According to HSE06, the tetragonal (P42/nmc) phase of Hf0.5Zr0.5O2 doped with Sm on 18.8% of cation sites, with 4.69% of the O sites vacant for charge compensation (zero stress, one Hf13Zr13Sm6O61 special quasirandom structure (SQS)) (remark: the same calculation in r2SCAN+rVV10 missed its lab check; the tetragonal cell is distorted, and is tetragonal only on average; nearer to cubic than to tetragonal) has an εr^S (static, mean) of 30.9, a lowest eigenvalue of the clamped static dielectric tensor of 26.5, an intermediate principal clamped static permittivity ε^S of 31.6 and a largest eigenvalue of the static dielectric tensor at fixed strain of 34.6.
At the r²SCAN+rVV10 level, P21/c ZrO2 with 6.25% of the cations replaced by Gd and 6.25% by Nb (zero stress, one Zr28Gd2Nb2O64 special quasirandom structure (SQS)) shows an εr^S (static, mean) of 20.9, a lowest eigenvalue of the clamped static dielectric tensor of 16.6, an intermediate principal clamped static permittivity ε^S of 22.2 and a largest eigenvalue of the static dielectric tensor at fixed strain of 23.8.
At the PBEsol level, rutile-phase TiO2 ((101) film at -3% biaxial strain, space group P21/c, the ideal rutile cell's axes, single domain at 0 K and fixed strain) (remark: the same calculation in r2SCAN+rVV10 missed its lab check; undoped rutile TiO2 comes out much too soft) shows a ⟨εs⟩ of 299, a static εr perpendicular to the film surface of 540, a total (electronic + ionic) dielectric constant along a of 307, a static dielectric constant along b of 199 and a c-axis static κ of 392.
At the PBEsol level, vacancy-compensated Y-doped Pca2₁ HfO2, Y on 6.25% of cation sites and vacancies on 1.56% of O sites ((111) film, biaxial strain ε = 0%, one quasi-random cation arrangement in a Hf30Y2O63 cell) (remark: not checked against measurements) shows an εr^S (static, mean) of 22.4, a static dielectric constant perpendicular to the film plane at constant strain of 22.1, an average high-frequency dielectric constant ε∞ of 5.06, an ε11^S (static, a = long axis) of 19.8, a clamped static relative permittivity along b of 24.2 and a static dielectric tensor component ε33 at fixed strain, with 3 along the polar axis c of 23.1.
At the r²SCAN+rVV10 level, monoclinic P21/c Hf0.5Zr0.5O2 with 6.25% Al substitution on the cation sublattice and, on the O sublattice, 1.56% charge-compensating plus 1.56% uncompensated vacancies (zero stress, one Hf15Zr15Al2O62 special quasirandom structure (SQS)) (remark: not checked against measurements) shows an εr^S (static, mean) of 18.2, an average high-frequency dielectric constant ε∞ of 4.84, a lowest eigenvalue of the clamped static dielectric tensor of 15.1, an intermediate principal clamped static permittivity ε^S of 18.9 and a largest eigenvalue of the static dielectric tensor at fixed strain of 20.5.
At the r2SCAN level, o-ZrO2 (Pca2₁, polar) ((011)-oriented film, +3% biaxial strain) (remark: not checked against measurements) shows an εr^S (static, mean) of 30.4, a static dielectric constant perpendicular to the film plane at constant strain of 31.5, an average high-frequency dielectric constant ε∞ of 4.99, an ε11^S (static, a = long axis) of 22.7, a clamped static relative permittivity along b of 33.5 and a static dielectric tensor component ε33 at fixed strain, with 3 along the polar axis c of 35.2.
At the HSE06 level, HfO2:Gd,Ce (P21/c monoclinic), Gd on 6.25% and Ce on 3.12% of cation sites, compensating vacancies on 1.56% of O sites (zero stress, one Hf29Gd2CeO63 special quasirandom structure (SQS)) shows an εr^S (static, mean) of 17.8, a lowest eigenvalue of the clamped static dielectric tensor of 15.4, an intermediate principal clamped static permittivity ε^S of 18.4 and a largest eigenvalue of the static dielectric tensor at fixed strain of 19.7.
According to PBEsol, rutile TiO2 with 1 Ba for Ti and 2 Ta for Ti in 16 formula units (lowest arrangement found, stress-free, space group P1, the ideal rutile cell's axes a ≤ b, single domain at 0 K and fixed strain) (remark: the same calculation in r2SCAN+rVV10 missed its lab check; the rutile cell is partly reconstructed; the rutile cell can't hold a distortion that may lower it; the cell is polar, so this may be a frozen ferroelectric's response; undoped rutile TiO2 comes out much too soft) has a ⟨εs⟩ of 135, a total (electronic + ionic) dielectric constant along a of 116, a static dielectric constant along b of 125 and a c-axis static κ of 163.
According to LDA, monoclinic (P21/c) HfO2 with Y on 12.5% of the cation sites and Nb on 12.5% of the cation sites (stress-free, one quasi-random Hf24Y4Nb4O64 cell) has an εr^S (static, mean) of 19.1, a lowest eigenvalue of the clamped static dielectric tensor of 15.3, an intermediate principal clamped static permittivity ε^S of 19.9 and a largest eigenvalue of the static dielectric tensor at fixed strain of 22.1.
At the r²SCAN+rVV10 level, polar orthorhombic (Pca21) Hf0.5Zr0.5O2 with Ge on 6.25% of the cation sites ((001) film at -3% biaxial strain, one quasi-random Hf15Zr15Ge2O64 cell) (remark: not checked against measurements) shows an εr^S (static, mean) of 20.7, a static dielectric constant perpendicular to the film plane at constant strain of 22.8, an average high-frequency dielectric constant ε∞ of 4.90, an ε11^S (static, a = long axis) of 18.4, a clamped static relative permittivity along b of 20.9 and a static dielectric tensor component ε33 at fixed strain, with 3 along the polar axis c of 22.8.
At the r²SCAN+rVV10 level, monoclinic P21/c HfO2 with 6.25% Y substitution on the cation sublattice and, on the O sublattice, 1.56% charge-compensating plus 1.56% uncompensated vacancies (zero stress, one Hf30Y2O62 special quasirandom structure (SQS)) (remark: not checked against measurements) shows an εr^S (static, mean) of 17.4, an average high-frequency dielectric constant ε∞ of 4.72, a lowest eigenvalue of the clamped static dielectric tensor of 14.5, an intermediate principal clamped static permittivity ε^S of 18.1 and a largest eigenvalue of the static dielectric tensor at fixed strain of 19.5.
At the PBEsol level, Y- and F-doped o-ZrO2 (Pca2₁), Y on 12.5% of cation sites and F on 6.25% of anion sites (zero stress, one Zr28Y4O60F4 special quasirandom structure (SQS)) shows an εr^S (static, mean) of 25.0, an ε11^S (static, a = long axis) of 21.8, a clamped static relative permittivity along b of 26.5 and a static dielectric tensor component ε33 at fixed strain, with 3 along the polar axis c of 26.8.
According to r²SCAN+rVV10, tetragonal (P42/nmc) ZrO2 co-doped with 3.12 at.% Sc and 3.12 at.% Nb (cation basis) (zero stress, one Zr30ScNbO64 special quasirandom structure (SQS)) (remark: this method missed its lab check) has an εr^S (static, mean) of 50.5, a lowest eigenvalue of the clamped static dielectric tensor of 18.5, an intermediate principal clamped static permittivity ε^S of 66.0 and a largest eigenvalue of the static dielectric tensor at fixed strain of 67.1.
According to HSE06, Mo:HfO2, tetragonal P42/nmc, 6.25% cation-site substitution with 3.12% cation-site vacancies as charge compensation (zero stress, one Hf29Mo2O64 special quasirandom structure (SQS)) (remark: the same calculation in r2SCAN+rVV10 missed its lab check; the tetragonal cell is distorted, and is tetragonal only on average) has an εr^S (static, mean) of 36.0, a lowest eigenvalue of the clamped static dielectric tensor of 20.0, an intermediate principal clamped static permittivity ε^S of 38.5 and a largest eigenvalue of the static dielectric tensor at fixed strain of 49.4.
According to LDA, Sn-doped t-Hf0.5Zr0.5O2 (P42/nmc, 6.25% Sn on cation sites) (film constrained in plane to the (001) net of the polar phase, biaxially strained by -2%, own lowest-energy orientation, alloy modeled by one Hf15Zr15Sn2O64 SQS) (remark: the same calculation in r2SCAN+rVV10 missed its lab check) has an εr^S (static, mean) of 50.6, an out-of-plane static dielectric constant at fixed strain, with the fourfold axis along the film normal of 22.3, a lowest eigenvalue of the clamped static dielectric tensor of 22.1, an intermediate principal clamped static permittivity ε^S of 59.6 and a largest eigenvalue of the static dielectric tensor at fixed strain of 70.1.
At the PBEsol level, a rutile-type TiO2–ZrO2 superlattice with (101) interfaces (1 and 1 cation planes in turn, stress-free, space group Pc, the ideal rutile cell's axes, single domain at 0 K and fixed strain) (remark: the same calculation in r2SCAN+rVV10 missed its lab check; the cell is polar, so this may be a frozen ferroelectric's response; undoped rutile TiO2 comes out much too soft) shows a ⟨εs⟩ of 51.3, a static εr normal to the layers of 66.7, a total (electronic + ionic) dielectric constant along a of 46.6, a static dielectric constant along b of 48.5 and a c-axis static κ of 58.7.
At the r2SCAN level, the tetragonal (P42/nmc) phase of Hf0.5Zr0.5O2 doped with Mg on 3.12% of cation sites, with 1.56% of the O sites vacant for charge compensation (film constrained in plane to the (001) net of the polar phase, biaxially strained by -1%, own lowest-energy orientation, alloy modeled by one Zr16Hf15MgO63 SQS) (remark: the same calculation in r2SCAN+rVV10 missed its lab check) shows an εr^S (static, mean) of 61.9, a static permittivity normal to the film at fixed strain, with its fourfold axis in the film's plane of 93.3, a lowest eigenvalue of the clamped static dielectric tensor of 18.6, an intermediate principal clamped static permittivity ε^S of 65.9 and a largest eigenvalue of the static dielectric tensor at fixed strain of 101.2.
According to r²SCAN+rVV10 with PBEsol's Born charges and ε∞, perovskite CaHfO3 ((110) film at -2% biaxial strain, space group Pnma, pseudocubic axes a ≤ b, single domain at 0 K and fixed strain) (remark: not checked against measurements) has a ⟨εs⟩ of 24.0, a static εr perpendicular to the film surface of 23.5, a total (electronic + ionic) dielectric constant along a of 22.9, a static dielectric constant along b of 22.9 and a c-axis static κ of 26.3.
According to r²SCAN+rVV10 with PBEsol's Born charges and ε∞, Ba-substituted BaTiO3 perovskite (1 Ba replacing Ti, 1 O vacancy, 8-f.u. cell) (minimum-energy arrangement among those tried, cell and ions relaxed to zero stress, Cm, pseudocubic directions a ≤ b ≤ c, single-domain state, fixed cell, 0 K) (remark: this method missed its lab check; a very soft mode makes the permittivity uncertain along one axis; the cell is polar, so this may be a frozen ferroelectric's response) has a ⟨εs⟩ of 51.7, a total (electronic + ionic) dielectric constant along a of 68.6, a static dielectric constant along b of 68.6 and a c-axis static κ of 17.8.
At the r2SCAN level, polar orthorhombic (Pca21) HfO2 with Gd on 12.5% of the cation sites and compensating vacancies on 3.12% of the O sites ((001) film at -2% biaxial strain, one quasi-random Hf28Gd4O62 cell) (remark: not checked against measurements) shows an εr^S (static, mean) of 21.3, a static dielectric constant perpendicular to the film plane at constant strain of 23.9, an average high-frequency dielectric constant ε∞ of 4.61, an ε11^S (static, a = long axis) of 18.9, a clamped static relative permittivity along b of 21.2 and a static dielectric tensor component ε33 at fixed strain, with 3 along the polar axis c of 23.9.
At the r2SCAN level, Sc-doped monoclinic Hf0.5Zr0.5O2 (P21/c) with Sc on 12.5% of cation sites and charge-compensating vacancies on 3.12% of O sites (film constrained in plane to the (001) net of the polar phase, biaxially strained by +2%, own lowest-energy orientation, alloy modeled by one Hf14Zr14Sc4O62 SQS) (remark: not checked against measurements) shows an εr^S (static, mean) of 18.2, a static out-of-plane κ at fixed strain, long and twofold axes in the film plane of 19.9, an average high-frequency dielectric constant ε∞ of 4.59, a lowest eigenvalue of the clamped static dielectric tensor of 15.9, an intermediate principal clamped static permittivity ε^S of 18.8 and a largest eigenvalue of the static dielectric tensor at fixed strain of 20.0.
At the PBEsol level, ZrO2:Al,Si (P21/c monoclinic), Al on 12.5% and Si on 6.25% of cation sites, compensating vacancies on 3.12% of O sites (zero stress, one Zr26Al4Si2O62 special quasirandom structure (SQS)) (remark: linear only in small fields) shows an εr^S (static, mean) of 20.9, a lowest eigenvalue of the clamped static dielectric tensor of 18.2, an intermediate principal clamped static permittivity ε^S of 20.8 and a largest eigenvalue of the static dielectric tensor at fixed strain of 23.8.
At the PBEsol level, tetragonal (P42/nmc) Hf0.5Zr0.5O2 with Ti on 6.25% of the cation sites (clamped to the polar phase's (001) plane at 0% biaxial strain, in its own lowest orientation, one quasi-random Hf15Zr15Ti2O64 cell) (remark: the same calculation in r2SCAN+rVV10 missed its lab check; the tetragonal cell is distorted, and is tetragonal only on average) shows an εr^S (static, mean) of 55.2, a static permittivity normal to the film at fixed strain, with its fourfold axis in the film's plane of 80.9, a lowest eigenvalue of the clamped static dielectric tensor of 19.3, an intermediate principal clamped static permittivity ε^S of 60.9 and a largest eigenvalue of the static dielectric tensor at fixed strain of 85.3.
According to r²SCAN+rVV10, monoclinic (P21/c) HfO2 with Dy on 18.8% of the cation sites and compensating vacancies on 4.69% of the O sites (stress-free, one quasi-random Hf26Dy6O61 cell) has an εr^S (static, mean) of 16.7, a lowest eigenvalue of the clamped static dielectric tensor of 14.9, an intermediate principal clamped static permittivity ε^S of 17.2 and a largest eigenvalue of the static dielectric tensor at fixed strain of 18.1.
At the LDA level, perovskite CaTiO3 ((001) film at -2% biaxial strain, space group Pm, pseudocubic axes a ≤ b, single domain at 0 K and fixed strain) (remark: the same calculation in r2SCAN+rVV10 missed its lab check; functionals disagree over twofold along one direction; the cell is polar, so this may be a frozen ferroelectric's response; r2SCAN+rVV10 overestimates undoped CaTiO3's permittivity) shows a ⟨εs⟩ of 90.9, a static εr perpendicular to the film surface of 140, a total (electronic + ionic) dielectric constant along a of 64.2, a static dielectric constant along b of 68.4 and a c-axis static κ of 140.
At the r2SCAN level, B-doped monoclinic ZrO2 (P21/c) with B on 6.25% of cation sites and charge-compensating vacancies on 1.56% of O sites (zero stress, one Zr30B2O63 special quasirandom structure (SQS)) shows an εr^S (static, mean) of 19.0, a lowest eigenvalue of the clamped static dielectric tensor of 16.6, an intermediate principal clamped static permittivity ε^S of 19.6 and a largest eigenvalue of the static dielectric tensor at fixed strain of 20.8.
According to HSE06, monoclinic (P21/c) ZrO2 with La on 6.25% of the cation sites, Ce on 3.12% of the cation sites and compensating vacancies on 1.56% of the O sites (stress-free, one quasi-random Zr29La2CeO63 cell) has an εr^S (static, mean) of 21.2, a lowest eigenvalue of the clamped static dielectric tensor of 18.1, an intermediate principal clamped static permittivity ε^S of 21.9 and a largest eigenvalue of the static dielectric tensor at fixed strain of 23.6.
According to r²SCAN+rVV10, P42/nmc-phase Hf0.5Zr0.5O2 with 6.25% Si cation substitution and uncompensated vacancies on 1.56% of the O sites (zero stress, one Hf15Zr15Si2O63 special quasirandom structure (SQS)) (remark: this method missed its lab check; the tetragonal cell is distorted, and is tetragonal only on average; the cell is held, and may deform if free) has an εr^S (static, mean) of 61.0, a lowest eigenvalue of the clamped static dielectric tensor of 19.1, an intermediate principal clamped static permittivity ε^S of 46.0 and a largest eigenvalue of the static dielectric tensor at fixed strain of 117.8.
According to PBEsol, vacancy-compensated B-doped Pca2₁ Hf0.5Zr0.5O2, B on 6.25% of cation sites and vacancies on 1.56% of O sites (zero stress, one Hf15Zr15B2O63 special quasirandom structure (SQS)) has an εr^S (static, mean) of 24.0, an ε11^S (static, a = long axis) of 20.1, a clamped static relative permittivity along b of 25.2 and a static dielectric tensor component ε33 at fixed strain, with 3 along the polar axis c of 26.7.
At the r²SCAN+rVV10 with PBEsol's Born charges and ε∞ level, LaLuO3 crystallized in a perovskite lattice (epitaxial (001) film at -3% misfit strain, P21/m symmetry, apc ≤ bpc, single-domain state at 0 K, strain held fixed) (remark: not checked against measurements) shows a ⟨εs⟩ of 29.1, a static εr perpendicular to the film surface of 34.9, a total (electronic + ionic) dielectric constant along a of 21.4, a static dielectric constant along b of 31.2 and a c-axis static κ of 34.9.
According to PBEsol, tetragonal (P42/nmc) HfO2 with Er on 6.25% of the cation sites and compensating vacancies on 1.56% of the O sites (clamped to the polar phase's (001) plane at -2% biaxial strain, in its own lowest orientation, one quasi-random Hf30Er2O63 cell) (remark: the same calculation in r2SCAN+rVV10 missed its lab check) has an εr^S (static, mean) of 41.1, a static permittivity normal to the film at fixed strain, with its fourfold axis in the film's plane of 51.5, a lowest eigenvalue of the clamped static dielectric tensor of 21.2, an intermediate principal clamped static permittivity ε^S of 43.5 and a largest eigenvalue of the static dielectric tensor at fixed strain of 58.6.
At the r²SCAN+rVV10 level, monoclinic (P21/c) ZrO2 with S on 3.12% of the anion sites (stress-free, Zr32O62S2 cell) shows an εr^S (static, mean) of 21.2, a lowest eigenvalue of the clamped static dielectric tensor of 17.3, an intermediate principal clamped static permittivity ε^S of 22.1 and a largest eigenvalue of the static dielectric tensor at fixed strain of 24.0.